First-principles data

gas-phase reaction Bi(NEtMe)3 → Bi(NEtMe)2 + NEtMe; a collision-limit estimate on r2SCAN-D4//PBE0-D3(BJ) (remark: not checked against measurements); log10 of an upper bound on the high-pressure rate constant in s⁻¹ (200 °C): 2.2; log10 of an upper bound on the high-pressure rate constant in s⁻¹ (300 °C): 5.4; log10 of an upper bound on the high-pressure rate constant in s⁻¹ (400 °C): 7.6
(101) surface of α-cristobalite SiO2 with 4.9 Q³ silanols/nm², band of the O-H stretch of hydrogen-bonded OH bonded to Si (the higher in wavenumber of 2 such; one mode per cell) at the reacting site after the step O-H* + Hf(MeCp)2Me(OMe) → O-Hf(MeCp)2(OMe)* + CH4, slab model with a cell area of 1.6 nm²; r2SCAN+rVV10 (remark: such values missed their lab check in r2SCAN+rVV10; the product may have lower forms); harmonic wavenumber: 3520 cm-1; harmonic wavenumber with D in place of H: 2569 cm-1
SnO2 (P42/mnm) doped on the Sn site at an atomic ratio P/(P+Sn) of 6.25% (1.7×10²¹ cm⁻³), periodically repeated neutral dopants, lattice constants fixed at the undoped r2SCAN values, no SOC; r²SCAN (remark: not checked against measurements); Fermi level above the conduction band edge (undoped host with as many electrons in jellium): 1.587 eV
low-density non-crystalline InGaZnO4 (mass density 4.75 g/cm³), O atom (bonded to 2 In, 1 Ga and 1 Zn; 3.88 Å from the defect) at interstitial H (charge +1; as a hydroxyl; nearest metals In at 2.7 Å, In at 2.8 Å, Zn at 2.9 Å, In at 3.2 Å and In at 3.6 Å); HSE06 on r2SCAN geometries (remark: such values missed their lab check; a learned potential made the glass; includes a lasting rearrangement of the glass); quadrupole coupling C_Q of ¹⁷O: -3.25 MHz